Calculated properties

Cu2ZrTe3 in No. 12 (wavelength: 633, thickness: 10) was studied in GGA-PBEsol, where its solar absorptance α_s (flat surface) equals 58 %, its daylight transmittance at a film thickness of 10 nm equals 29 %, its bandwidth of hyperbolic dispersion equals 0.00 eV, its 633 nm reflectivity contrast between light polarizations equals 4 points, its volume-normalized absorption cross-section of a small spherical particle in water, averaged over λ = 400–700 nm equals 11.9 μm² per μm³ and its volume-normalized absorption cross-section of a small spherical particle in water, averaged over λ = 700–1350 nm equals 3.24 μm² per μm³.
Co4Ga3Ge in No. 229 was studied in r²SCAN, where its solar absorptance α_s (flat surface) equals 49 %, its daylight transmittance at a film thickness of 200 nm equals 0.00 %, its −Re(ε)/Im(ε) at a wavelength of 555 nm equals 0.00 and its reflectance R at λ = 555 nm equals 49 %.
BaBiSb in No. 11 (wavelength: 1550, thickness: 10) was studied in r²SCAN, where its solar absorptance α_s (flat surface) equals 55 %, its daylight transmittance at a film thickness of 10 nm equals 26 %, its bandwidth of hyperbolic dispersion equals 0.00 eV and its 1550 nm reflectivity contrast between light polarizations equals 12 points.
Mn6Ni16Si7 in Fm-3m was studied in r²SCAN, where its solar absorptance α_s (flat surface) equals 41 %, its daylight transmittance at a film thickness of 10 nm equals 23 %, its −Re(ε)/Im(ε) at a wavelength of 633 nm equals 0.08, its reflectance R at λ = 633 nm equals 57 %, its avg. imaginary dielectric constant from band-to-band transitions (800–2500 nm) equals 40.4 and its volume-normalized absorption cross-section of a small spherical particle in water, averaged over λ = 700–1350 nm equals 4.9 μm² per μm³.
Within r²SCAN, Mn3AlC in No. 221 is found to have a solar absorptance α_s (flat surface) of 49 %, a daylight transmittance at a film thickness of 200 nm of 0.00 %, a −Re(ε)/Im(ε) at a wavelength of 555 nm of 0.00 and a reflectance R at λ = 555 nm of 49 %.